TlCuO [I-4m2], temperature: 900, bands: hse06, carriers: electrons, doping: 19 / phonons at Γ and the response to a field (r2SCAN+U) / static permittivity, as AMSET was given it 13.5 / polar phonon's effective energy 22 meV
Nb2VMo2ReAl2 [C2], wavelength: 633, thickness: 10 / DFT-r2SCAN / mean absorption of a small sphere in water from 400 to 700 nm 9.2 μm² per μm³ / mean absorption of a small sphere in water from 700 to 1350 nm 3.7 μm² per μm³ / mean ε2 of the transitions between bands from 800 to 2500 nm 58.7
Mn2FeO3 [I-4m2] / r2SCAN+U / largest atomic moment 4.01 μB / magnetisation 0.00 T / lead of parallel spins over the best other order -172.5 meV per magnetic atom
ZnGaGeN3(310) surface [C222_1] / DFT-r2SCAN / surface energy 2.0 J/m²
LuYCo4 [Immm] / DFT-r2SCAN / shear modulus 51 GPa / Young's modulus 132 GPa
Ba2GeP4 [I-42d], temperature: 600, bands: hse06, carriers: electrons, doping: 19 / AMSET without the carriers' screening of phonons (r2SCAN's bands fitted to HSE06's, with spin-orbit coupling) / Seebeck coefficient with 10¹⁹ electrons per cm³ at 600 K by AMSET -457 μV/K / peak power factor with electrons at 600 K by AMSET 10.1 μW/(cm K²) / peak power factor with electrons at 600 K by AMSET along the best axis 16.5 μW/(cm K²) / ratio of the best axis's peak power factor with electrons at 600 K by AMSET to the worst axis's at that doping 2.4 / peak figure of merit with electrons at 600 K for an assumed lattice 0.46
Mg2SnTe4 [I-4] / r2SCAN+rVV10 / bulk modulus 28 GPa
Bi4CuSnIr7Te3Se8 [R3], temperature: 600, bands: hse06, doping: 19 / r2SCAN's bands fitted to HSE06's (with spin-orbit coupling) / band gap of the bands used, in HSE06 with spin-orbit coupling, negative for an overlap 0.86 eV
hexagonal vanadium diboride / r2SCAN+rVV10 / net moment 0.0 μB per atom
Ca2TeIBr [R3m], gap: HSE06, wavelength: 193, period: 100, width: 30, height: 150 / Meep, on r2SCAN+rVV10 with the gap of HSE06 / wire-grid extinction ratio at 193 nm 36.1 dB / wire-grid transmittance at 193 nm 24 %
ReAlGe [I4mm] / DFT-r2SCAN / volume 14 Å³ per atom
TlAgBi2Se4 [R-3m] / r2SCAN+rVV10 / volume 27 Å³ per atom
copper aluminum disulfide (CuAlS2) [P-4m2], carriers: electrons / PBEsol, with the gap widened to HSE06's / electronic permittivity with the gap widened to HSE06's 5.6 / static permittivity with the gap widened to HSE06's 7.7
Rb11Ag3O5 [C2/m] / r2SCAN+rVV10, from the optical spectrum / plasma energy of the free electrons 2.34 eV
ordered NiSb0.5As0.5 [Pmmn] / DFT-r2SCAN / net moment 0.0 μB per atom
MoSi2-type Hf2Cu [I4/mmm], spin-orbit: if heavy / Ziman's formula (on r2SCAN's electron-phonon coupling, with PBEsol's spin-orbit correction) / rise of the phonon-limited resistivity with temperature at 300 K in r2SCAN, with any correction for spin-orbit coupling 0.348 % per K
Bi3InS6 [R3m] / a photodiode's simulation (drift-diffusion, with HSE06's gap and carriers and r2SCAN's spectrum) / photodiode bandwidth 14.73 GHz / bandwidth-efficiency product 7.41 GHz / saturation current density 12833.7 A/cm² / quantum efficiency at 940 nm 50 %
V3W(21-31) surface [R-3m] / DFT-PBEsol / surface energy 3.2 J/m²
CsTiMoAsO8 [P3], temperature: 300 / Boltzmann equation in PET-MAD, on a structure that the potential relaxed and DFT didn't / mean lattice thermal conductivity at 300 K by the Boltzmann equation in a learned potential 1.00 W/(m K) / lattice thermal conductivity in its best direction at 300 K by the Boltzmann equation in a learned potential 1.25 W/(m K) / lattice thermal conductivity in its worst direction at 300 K by the Boltzmann equation in a learned potential 0.50 W/(m K) / ratio of the best direction's lattice thermal conductivity to the worst's at 300 K by the Boltzmann equation in a learned potential 2.49 / mean lattice thermal conductivity with one isotope of each element at 300 K by the Boltzmann equation in a learned potential 1.01 W/(m K) / mean width of the phonons, as a share of their frequency, at 300 K by the Boltzmann equation in a learned potential 6.25 %
Ag(C3H4N2)2(BF4) [P-1] / r2SCAN+D4 / density 2.21 g/cm³ / energy above competing phases 227 meV/atom
Mg3Al4C4S [R-3m] / DFT-r2SCAN / energy of formation -0.4 eV per atom
UNi3 [P6_3/mmc] / DFT-r2SCAN / energy of formation -0.2 eV per atom
ordered Ba0.5Sr0.5In2I4 [I-4] / r2SCAN+rVV10 / density 5.16 g/cm³ / cohesive energy 3.01 eV/atom
LiCu2VSe4 [P-42m], temperature: 300 / DFT-HSE06 / lattice thermal conductivity along c at 300 K by the Boltzmann equation in HSE06 3.13 W/(m K)